First-principles data

r2SCAN + Boltzmann transport with a constant mean free path gives Al4CoLa [Pmma] (r2SCAN-relaxed structure, b < c < a) (remark: this method missed its lab check; the bands' parts of the mean Hall coefficient nearly cancel, so unequal scattering could change even its sign) a single-band carrier concentration at 295 K from the absolute value of the mean RH of 3.25 ×10²² cm⁻³ and a Hall mobility per nm of mean free path at 295 K of 0.307 cm² V⁻¹ s⁻¹. harmonic transition-state theory on r2SCAN+rVV10//rev-vdW-DF2 gives the fragmentation of adsorbed CH2OH into CH2 and OH adspecies on Al-terminated Al3Ti(110) (remark: the same calculation in rev-vdW-DF2 missed its lab check on barriers) a log10 kf(200 °C) in s⁻¹ of 7.0, a log10 kf(300 °C) in s⁻¹ of 8.0, a log10 kf(400 °C) in s⁻¹ of 8.8 and a log10(k_rev/s⁻¹) at 300 °C, per site at unit coverages of -6.2. r2SCAN+rVV10 gives polar orthorhombic HfO2 with C substituting for 6.25% of the cations (stress-free, Hf30C2O64 SQS supercell, one configuration) (remark: not checked against measurements) an average high-frequency dielectric constant ε∞ of 4.59. transition-state theory with Eckart tunneling on PBE0-D3(BJ)//ωB97X-D3(BJ) predicts that the gas-phase reaction MoCl5 + HOSiH2OSiH2OH → Mo(OSiH2OSiH2OH)Cl4 + HCl (second reactant: a molecular model of a pair of neighbouring silanols; surface modeled: silica) (remark: not checked against measurements; a proton relay through the neighboring OH wasn't searched, and can be far lower) has a log10 of the high-pressure-limit rate constant (cm³ molecule⁻¹ s⁻¹) at 100 °C of -15.5, a log10 of the high-pressure-limit rate constant (cm³ molecule⁻¹ s⁻¹) at 200 °C of -15.7, a log10 of the high-pressure-limit rate constant (cm³ molecule⁻¹ s⁻¹) at 300 °C of -15.8 and a log10 of the high-pressure-limit rate constant (cm³ molecule⁻¹ s⁻¹) at 400 °C of -15.8. ωB97M-V/SMD//B3LYP-D4 predicts that the Si–N scission reaction between F⁻ and a water-solvated silicon nitride cluster (Si(NH2)2(OH)-NH2) (1 M etchant, 3 more waters treated explicitly, associative channel) (remark: this method missed its lab check) has a relative Gibbs energy of the pre-reactive complex (25 °C, separated reactants as zero) of 17.4 kJ mol⁻¹, a Gibbs free energy change at 25 °C from the separated reactants to transition state 1 (Si-F bond-forming step) of 59.7 kJ mol⁻¹, a Gibbs energy change from the separated reactants to the first intermediate (adduct) at 25 °C of 42.5 kJ mol⁻¹, a G_rel of the 2nd TS (H transfer, 25 °C, reference: reactants at infinite separation) of 49.8 kJ mol⁻¹, a Gibbs energy ΔG of the 2nd intermediate (addition complex) relative to the infinitely separated reactants at 25 °C of 35.3 kJ mol⁻¹ and a Gibbs energy of the third activated complex (breaking of the Si-N bond and transfer of H) minus that of the separated reactants at 25 °C of 38.7 kJ mol⁻¹. r2SCAN+rVV10 predicts that bare InP(110) following chlorine adsorption, 8.2 × 10¹⁴ cm⁻² Cl added (surface area of 1.47 nm² per cell) (remark: a rebuilt layer, which a real surface needn't reach; this method missed its lab check on level shifts) has a VBM of the upper half of the slab vs. vacuum of -6.62 eV and a LUMO level of the upper half of the slab relative to vacuum of -5.49 eV. HSE06-D3(BJ)//r2SCAN+rVV10 predicts that bis(ethylcyclopentadienyl)ruthenium adsorbed on a full inhibitor layer of acetylacetone (enol) (bound by Hacac + OH* → C5H7O2* + H2O; 2.0 per nm²) on amorphous TiO2 with 4.1 OH/nm² (A = 1.46 nm² per cell) (remark: not checked against measurements; includes a rearrangement of the surface; one patch of a glass that a learned potential made) has a non-dissociative adsorption energy (negative if bound) of -1.28 eV. CCSD(T)//ωB97X-D3(BJ) gives the gas-phase DEA reaction e⁻ + GeI → Ge⁻ + I (remark: not checked against measurements) a thermochemical threshold Eth(0 K) of 1.50 eV.